First-principles data

SiF(CH3)3* → SiF(CH3)2* + CH3* on Ir(111) was studied in rev-vdW-DF2, where its d(Si–C) at the transition state for the bond being cleaved equals 2.81 Å, its rigid-slab imaginary frequency at the first-order saddle point, given as a positive number equals 52 1/cm, its transition-state net Bader charge of the adsorbate equals 0.25 e and its change in forward activation energy on including zero-point energy equals -0.03 eV.
the reaction CH3NH2* → CH3* + NH2* on Si-terminated TaSi2(10-12) was studied in harmonic transition-state theory on rev-vdW-DF2 (remark: this method missed its lab check on barriers), where its decadic logarithm of the forward rate coefficient in s⁻¹ at 200 °C equals -2.2, its decadic logarithm of the forward rate coefficient in s⁻¹ at 300 °C equals 0.8, its decadic logarithm of the forward rate coefficient in s⁻¹ at 400 °C equals 3.0, its log10 k_b (s⁻¹ per site, unit coverages) at 300 °C equals -10.2 and its log10 of the reactive sticking probability at 300 °C equals -7.7.
Within HSE06, monoclinic (P21/c) Hf0.5Zr0.5O2 with Se on 3.12% of the anion sites (0 GPa, Hf16Zr16O62Se2 quasirandom supercell, single configuration) (remark: not checked against measurements) is found to have an average high-frequency dielectric constant ε_∞ of 4.69.
Within r2SCAN+rVV10//PBE0-D3(BJ), the gas-phase reaction TaI5 → TaI4 + I (remark: not checked against measurements) is found to have a molar enthalpy of reaction at 298 K of 190.1 kJ mol⁻¹.
Within r2SCAN+rVV10, a shorted capacitor of tetragonal (P4mm) PbTiO3 (001) between Pt(001) electrodes (9 cation planes thick, ending in PbO, fcc Pt strained to fit the film, abrupt single-domain model) (remark: not checked against measurements) is found to have an electrode ε_2 (lower principal value, matched to film, tensile +) of -1.4 % and a maximum principal strain of the electrode matched to the film (tensile positive) of -1.4 %.
zinc blende GaN with In on 33.3% of the cation sites (stress-free, one quasi-random Ga32In16N48 cell) was studied in r2SCAN+rVV10, where its V per cation equals 25.15 Å^3.
gaseous Zr(NMe2)2(OH)⁺ (singlet, cation of: bis(dimethylamido)(hydroxo)zirconium) was studied in ωB97X-D3(BJ), where its shortest central atom–ligand distance d(Zr–N) equals 1.959 Å, its longest centre–ligand distance r_max(Zr–N) equals 1.980 Å, its zirconium–oxygen distance equals 1.900 Å, its N–Zr–N valence angle equals 113 °, its N-Zr-O bond angle (min.) equals 111 ° and its largest angle subtended at Zr by N and O equals 116 °.
C interstitial at the coincidence-site-lattice interface between CoAl(110) and Si-terminated 3C-SiC(111) (Γ = 1/0.90 atoms/nm², 8:11 interface supercell, twisted by 12.4°, SiC lattice strained 3.1% and -3.3%) was studied in r2SCAN (remark: not checked against measurements; an idealized interface, with no sites tried inside the SiC; the host has moments that may be an artifact; may not be fully relaxed; the interface was relaxed in a higher electronic state; includes a transfer of charge that parted faces wouldn't have), where its free-surface segregation energy from an interstitial site in bulk CoAl (negative if bound), solute on the SiC fracture surface equals -2.86 eV.
polar orthorhombic (Pca21) Hf0.5Zr0.5O2 with Gd on 6.25% of the cation sites and compensating vacancies on 1.56% of the O sites (polar-phase (001) in-plane lattice, ε_∥ = -3%, this phase in its lowest-energy epitaxial orientation, single quasirandom Hf15Zr15Gd2O63 supercell) was studied in r2SCAN+rVV10, where its effective CN of Gd equals 6.3, its mean bond length around Gd equals 2.285 Å, its effective CN of Hf equals 6.7, its mean bond length around Hf equals 2.123 Å, its effective CN of Zr equals 6.6 and its mean bond length around Zr equals 2.133 Å.
Within PBE0-D3(BJ)//ωB97X-D3(BJ), the gas-phase dissociation Si(iPr)F2 → Si(iPr)F + F (remark: not checked against measurements) is found to have a bond dissociation energy (BDE) at 0 K of 5.25 eV.
Within r2SCAN+rVV10, tetrakis(dimethylamido)hafnium adsorbed on a full inhibitor layer of acetylacetone (enol) (bound by Hacac → C5H7O2* + ½ H2; 2.4 per nm²), less one molecule per cell, on clean (111) facet of Pt (1.67 nm² surface unit cell) (remark: not checked against measurements) is found to have an energy of molecular adsorption, with negative values meaning bound of -1.34 eV.
Within rev-vdW-DF2//r2SCAN+rVV10, EtI adsorbed on Si(100)-(2×1), with one Cl on each dimer atom (coverage 0.85 × 10¹⁴ cm⁻², molecular state) (remark: not checked against measurements) is found to have a ΔE_ads (negative means binding) of -0.26 eV.
(ethylcyclopentadienyl)(pyrrolyl)ruthenium adsorbed on bare C54-phase TiSi2(001) (1.57 nm² surface unit cell) was studied in r2SCAN+rVV10 (remark: not checked against measurements; the adsorbed molecule has a nearly broken bond; the slab has a lower form), where its energy of molecular adsorption, with negative values meaning bound equals -4.39 eV.
Within r2SCAN + harmonic transition-state theory, trivalent Si center back-bonded to two Si atoms and one O atom near the Si(001)/HfO2 interface (0.6 Å into the Si from interface 2, the lower (001) face of Si against HfO2, total charge 0, reaction: Si• + NH3 → Si-NH2 + H) (remark: one path at one site in one model; the bonds that change differ from those named; the released atom ends up bonded, not free; only H's modes are counted; no tunnelling; not checked against measurements) is found to have a hydrogen/deuterium rate ratio of the back reaction at 125 °C of 2.0 and a hydrogen/deuterium rate ratio of the back reaction at 400 °C of 1.6.
A Ga atom (bonded to 4 O; 2.93 Å from the defect) at interstitial H (charge +1; as a hydroxyl; nearest metals Ga at 2.3 Å, Zn at 2.6 Å, Zn at 2.7 Å, Ga at 2.9 Å and In at 3.1 Å) in amorphous InGaZnO4 of low density (5.53 g/cm³) was studied in r2SCAN (remark: not checked against measurements; a learned potential made the glass; without the cell's charged background, about 0.2 eV higher per unit of positive charge; with the core hole its sign may differ), where its initial-state contribution to the Ga 1s binding energy shift from the average over Ga atoms in the defect-free film equals 0.11 eV and its Ga 1s BE shift (initial state only, same atom, defective minus pristine) equals 0.04 eV.
Within ωB97M-V/SMD//B3LYP-D4, the intermediate in the aqueous cleavage of the Si-C bond of Si(CH2SiH3)(OH)2-CH2SiH3 (a cluster model of SiC or SiCO) by water (helped by H2PO4⁻) (3 further explicit waters, etchant at 1 mol/L, dissociative path; at this point: with the bond broken and nothing in its place) is found to have a central Si atomic charge (IAO) of 1.73 e and an intrinsic atomic orbital (IAO) charge of the departing carbon of -0.89 e.
the carbon-depositing step CNH2* → NH2* + C* on mixed aluminum/iridium-terminated IrAl(110) was studied in r2SCAN+rVV10//rev-vdW-DF2 (remark: the same calculation in rev-vdW-DF2 missed its lab check; the surface itself rearranges), where its barrier height from the adsorbed reactant to the transition state equals 1.82 eV.
Within DD-PBE0 on r2SCAN+rVV10 geometries, TiO2 in the rutile structure with Zr occupying 1 of the Ti sites in 8 formula units (fully strained epitaxial (101) film on SnO2, P1 phase) (remark: not checked against measurements; for one orientation of the dopants) is found to have a computed band-gap energy of 3.46 eV.
Within r2SCAN-D4//ωB97X-D3(BJ), SiH3N⁻ formation through loss of neutral SiH3 in DEA to gaseous NSi2H6 (parent molecule: disilylaminyl radical) (remark: not checked against measurements) is found to have a minimum energy thermochemically required for the reaction at 0 K of 2.31 eV.
Within r2SCAN on r2SCAN+rVV10 geometries, an O atom (in C5H2F5O2; bonded to C, and to Ti of the surface; accepting an H bond from O) of reacted hexafluoroacetylacetone (enol) (split into C5H2F5O2 (on Ti) and F (on Ti)) on pristine TiN(100) (adsorption density 0.86 nm⁻²) (remark: other products may be lower) is found to have a ground-state QTAIM charge of O of -1.24 e, a Bader atomic charge q(O) in the core-hole final state, hole charge counted of -0.75 e and a gain in QTAIM electron population of the adsorbate due to the core hole (exaggerates the charge transfer) of 0.53.
Within scalar-relativistic Hartree-Fock, an isolated pair of neutral Se and Sb atoms (lowest electronic state found, classical scattering by the repulsive part of the potential, by centre-of-mass energy) (remark: not checked against measurements) is found to have a transport cross-section σ_tr at E = 100 eV of 5.00 Å², a transport cross-section σ_tr at E = 300 eV of 3.12 Å², a transport cross-section σ_tr at E = 1000 eV of 1.74 Å² and a transport cross-section σ_tr at E = 3000 eV of 0.906 Å².
Within RPBE//r2SCAN+rVV10, the reaction H* + H* → H2(g) (recombinative desorption) at neighbouring atoms of two dimers in one row (Si-H and Si-H) on otherwise clean Si(001)-2×1, with one Sb atom just under the site (2.36 nm² cell) (remark: not checked against measurements) is found to have a reaction energy to the separated products of 1.63 eV, a reaction energy with products still adsorbed of 1.64 eV and a ΔE_des of the gaseous product of -0.01 eV.
Within PBEsol, iron cluster (n = 4) on a monolayer WSe2 support (non-reacted adsorption configuration) (remark: the same calculation in r2SCAN+rVV10 missed its lab check; the flat form isn't level) is found to have an energy of the heaped or upright form less the flat-lying form of -0.72 eV.
Within PBE0-D3(BJ)//ωB97X-D3(BJ), gaseous BMe2(OAc) (name: (acetato)dimethylborane) (remark: not checked against measurements; the ion is at best metastable) is found to have a vertical electron detachment energy of the anion of 1.07 eV.
Within PW6B95-D3(BJ)//ωB97X-D3(BJ), the initial complex of Rh(CH2CHCH2)(CO)2 with Zn(C2H5)2 on the gas-phase ligand-exchange pathway to Rh(C2H5)(CO)2 + Zn(CH2CHCH2)(C2H5) (singlet state) (remark: not checked against measurements) is found to have a relative enthalpy at 298 K (vs. separated reactants) of -32.5 kJ mol⁻¹.
a free-standing (001) film of 2 cation layers cut from tetragonal (P42/nmc) HfO2 (indexed on a 3.6 × 3.6 × 5.2 Å cell, with 2 H2O taken up on each face per 25 Å² cell) was studied in PBEsol on r2SCAN+rVV10 geometries (remark: not checked against measurements), where its energy of the uncleaved crystal above the bulk monoclinic phase (space group P21/c) equals 134.8 meV per cation.
Within optB88-vdW//rev-vdW-DF2, H atom transfer from adsorbed CH2NCH to the Si-terminated CoSi2(111) surface, leaving CHNCH* (remark: the same calculation in rev-vdW-DF2 missed its lab check) is found to have a barrier height from the adsorbed reactant to the transition state of 0.54 eV.
Within r2SCAN+rVV10//rev-vdW-DF2, the decomposition of surface-bound AlH(CH3)F to surface-bound AlHF and CH3 on aluminum-terminated Al3Ta(110) (remark: this method puts whole depositions too far uphill) is found to have a reaction energy E_rxn, non-interacting separate adsorbates of 0.92 eV.
Within ωB97M-V//ωB97X-D3(BJ), the gas-phase dissociation SnEt3Cl⁺ → SnEt3⁺ + Cl (remark: not checked against measurements) is found to have a fragmentation energy at 0 K of 1.97 eV.
Within transition-state theory on rev-vdW-DF2//r2SCAN+rVV10, the etch step HCl(g) → Cl (on 1 Ga) + H (on 1 As) (HCl splitting its H-Cl bond, starting over Ga and As) on clean GaAs(110) (1.35 nm² supercell) (remark: not checked against measurements; a barrierless path may exist; a lower path may exist) is found to have a log10 of the rate of passage through the TS in s⁻¹ per free site from the gas-phase reactant at 1 Torr and 25 °C of 1.3, a log10 of the rate of passage through the TS in s⁻¹ per free site from the gas-phase reactant at 1 Torr and 250 °C of 1.9, a log10 of the rate of passage through the TS in s⁻¹ per free site from the gas-phase reactant at 1 Torr and 600 °C of 2.3, a log10 of the rate constant in s⁻¹ for passage from the adsorbed state through the TS at 25 °C of 6.1, a log10 of the rate constant in s⁻¹ for passage from the adsorbed state through the TS at 250 °C of 8.3 and a log10 of the rate constant in s⁻¹ for passage from the adsorbed state through the TS at 600 °C of 9.4.
the O2CH-loss channel giving rearranged [Ir(O2CH)]⁻ in gas-phase DEA to Ir(O2CH)2 was studied in r2SCAN-D4//ωB97X-D3(BJ) (remark: not checked against measurements; a ground state's spin is unsure), where its minimum energy thermochemically required for the reaction at 0 K equals 2.85 eV.
Within r2SCAN on r2SCAN+rVV10 geometries, a surface O atom (bonded to H and Al, and to Al of the adsorbate; level with the adsorbate-free surface's top heavy atom) beside intact adsorbed AlMe2(OiPr) on amorphous Al2O3 with 7.2 OH groups/nm² (adsorption density 0.90 nm⁻²) (remark: one small patch, and a learned potential made the glass; the surface is metastable, as it has a lower form; a bond of the surface opens) is found to have a ground-state QTAIM charge of O of -1.48 e and a Bader atomic charge q(O) in the core-hole final state, hole charge counted of -1.04 e.